DFT results

Compound & Symmetry & System & Method & Computed band gap [eV] & lab value \\
\hline
Cu5Ag & Pmmm & - & WC & 0.00 & - \\
NbV3Ni8 & Immm & +1% biaxial strain in the (001) plane, other dimensions held & HSE06 & 0.00 & - \\
AuFe4Zr & F-43m & (001) biaxial strain, ε∥ = -1.5%, ε⊥ = 0 & HSE06 & 0.00 & - \\
SnScMg2 & P4/mmm & under an applied pressure of 6 GPa & HISS & 0.00 & - \\
ZrTa2SiC2 & P63mc & on the lattice of ZrTa2AlC2 & HISS & 0.00 & - \\
HfRhPt & P63/mmc & - & HSE12s & 0.00 & - \\
In4AlAs2Bi3 & Imm2 & in the unit cell of In4AlAs2Sb3 & r2SCAN & 0.00 & - \\
Cu3Ru & P-6m2 & - & r2SCAN & 0.00 & - \\
NaYRuH6 & F-43m & -0.8% biaxial strain in the (111) plane & B3LYP & 4.37 & - \\
BeRb2Cs2AsP & R3m & +1.5% biaxial strain parallel to (0001) & r2SCAN & 1.09 & - \\
hexagonal La2O3 & P-3m1 & +1% uniaxial strain along [1-100] & HSE06 & 5.22 & unstrained La2O3 (P-3m1): band gap 5.5 eV \\
Ca3SeC3 & Cmmm & [010] axis strained uniaxially by +1% & vdW-DF-C09 & 0.37 & - \\
InGeS & R-3m & - & rVV10 & 0.00 & - \\
SnCuLa & P63mc & in the unit cell of LaAuSn & PBEsol & 0.00 & - \\
SrCaO2 & P4/mmm & - & vdW-DF-cx & 3.30 & - \\
TiHfAsP & P-6m2 & - & OFR2 & 0.00 & - \\